Simulation summary

- monoclinic HfO₂ (P2₁/c), Cu interstitial neighboring a substitutional N impurity at the O site, -1 charge state, spin-1/2, at the O site with 4 Hf neighbors at an average distance of 2.20 Å, near-C1 symmetry: DD-PBE0 on HSE06 geometries (remark: this charge is never the stable one) total spin population on the Cu atoms 0.26 electrons, total spin population on the Hf atoms 0.39 electrons, total spin population on the N atoms 0.01 electrons, total spin population on the O atoms 0.34 electrons
- R3m-structured InGaZnO₄ with 4.9×10²⁰ Hf atoms per cubic centimeter in place of 4% of its Zn atoms, ordered uncharged dopants in a crystal with separate gallium and zinc layers, r2SCAN-optimized lattice of the undoped material, spin-orbit effects ignored: r2SCAN meta-GGA (remark: the same calculation in HSE06 missed its lab check) EF − E_VBM 2.863 eV, upward shift of the absorption onset energy 1.121 eV, optical m* for n-type carriers 0.413 m₀, bare plasma frequency ωp 1.81 eV
- amorphous In-Ga-Zn oxide (In:Ga:Zn = 2:3:1), O atom (bonded to 1 In and 2 Ga; 3.94 Å from the defect) at an O vacancy (charge +2; the missing O was bonded to 2 In and 2 Zn; nearest metals In at 1.8 Å, Zn at 2.0 Å, Zn at 2.3 Å, In at 3.0 Å and Ga at 3.3 Å): HSE06 on r2SCAN geometries (remark: such values missed their lab check; a learned potential made the glass; the sign means little, as η is near 1) ¹⁷O C_Q 4.45 MHz
- initially clean Rh(111) after adsorption of 5.4 I atoms per nm², reaction HI(g) → I(surface) + 1/2 H2(g), periodic surface cell, 0.75 nm² in area: rev-vdW-DF2//r2SCAN+rVV10 (remark: r2SCAN+rVV10 missed its lab check; r2SCAN+rVV10's magnetism here may be an artefact) mean ΔE_rxn from zero up to this coverage -2.15 eV
- heavily B-doped diamond (Fd-3m, doping concentration 5.5 × 10²¹ cm⁻³, 3.12% of C lattice sites), periodic charge-neutral doping, pristine r2SCAN lattice constants, SOC not included: TASK on r2SCAN geometries (remark: the same calculation in HSE06 missed its lab check) optical effective mass of the undoped host at the same hole concentration in the rigid-band approximation 0.499 m₀, unscreened free-carrier plasma energy from rigid emptying of the undoped host's valence bands to the same hole concentration 3.91 eV
- non-crystalline In–Ga–Zn oxide with [In]:[Ga]:[Zn] = 1:3:6, O atom (bonded to 2 Ga and 1 Zn at 1.82 to 1.98 Å), melt-quench model no. 7, without defects: HSE06 on r2SCAN geometries (remark: such values missed their lab check; a learned potential made the glass) ¹⁷O C_Q 5.69 MHz
- elementary step CH₃CHCH₂* + * → CH₃CCH₂* + H* on NiAl(100) with Al termination: rev-vdW-DF2 transition-state C–H bond length for the bond being broken 1.96 Å, ν_imag of the transition state (magnitude, slab frozen) 608 cm^-1, net Bader charge of the adsorbate at the transition state -1.66 e, ΔE_ZPE‡ for the forward reaction -0.20 eV
- TiAl3 (I4/mmm), Bi migration by the vacancy mechanism, on Al's site, paired with a vacancy of Al, rich limits set by the pure elements or spontaneous vacancies, ignoring other compounds: PBEsol on r2SCAN geometries (remark: the same calculation in r2SCAN missed its lab check; an upper bound; diffusion in real samples may be far faster) activation energy of diffusion with equilibrium vacancies, Ti-rich 2.45 eV, activation energy of diffusion with equilibrium vacancies, Al-rich 2.99 eV